When Hg₂ZnS₃ (C2) is calculated with PBE+D3(BJ), the density is 7.126 g/cm³, the mean distance to the nearest neighbour is 2.378 Å, the lattice constant a is 6.519 Å, the lattice constant b is 4.304 Å, the lattice constant c is 9.376 Å and the β of the conventional cell is 94.56 °.
We ran LDA on RbKRe4As4 (C2/m) (+1.5% biaxial strain in the (010) plane) and found that its longest distance from Re to its first shell of neighbours is 2.823 Å.
When InGaPAs (R3m) is calculated with PBE, the formation energy is -0.25 eV per atom.
We ran PBEsol on TaMo₂CN₂ (Cm) (+1.6% biaxial strain parallel to (100), zero out-of-plane strain) and found that its mean distance to the nearest neighbour is 2.196 Å, its shortest distance from C to its first shell of neighbours is 2.193 Å and its longest distance from C to its first shell of neighbours is 2.254 Å.
When MnNi3O4 (P2/m) (+2% biaxial strain in the (001) plane) is calculated with PBEsol, the volume is 9.3 Å³ per atom.
When Mg₃Cu₅ (C222) is calculated with PBE, the density of states within about 0.2 eV of the Fermi level is 0.315 states/eV per atom.
We ran PBEsol on Mg2ZnHgSTe3 (Pmm2) (+0.5% biaxial strain in the (001) plane) and found that its volume is 29.4 Å³ per atom.
We ran TPSS on InGa3AlPAs4 (Cm) and found that its calculated smallest direct gap is 0.701 eV.
We ran LDA on Ba3P (P63/mcm) (at 2 GPa) and found that its density of states within about 0.2 eV of the Fermi level is 1.091 states/eV per atom.
We ran LDA on a sheet of Ga₂SeTe₂ (at the lattice parameters of Sb₂SeTe₂) and found that its lowest optical phonon at the zone centre (negative if imaginary) is -133.6 cm⁻¹.
When InB₂N₃ (C2/m) is calculated with PET-OMat-S (machine-learned potential) (remark: doubtful: it relaxed to a cell whose proportions differ from the given one's by over 8%), the formation energy is -0.39 eV per atom.
We ran rev-vdW-DF2 on Ge2SbGaTe5 (P3m1) (+1% biaxial strain in the (0001) plane) and found that its energy relative to the unstrained cell is 0.916 meV/atom and its mean in-plane stress, positive in tension is 0.681 GPa.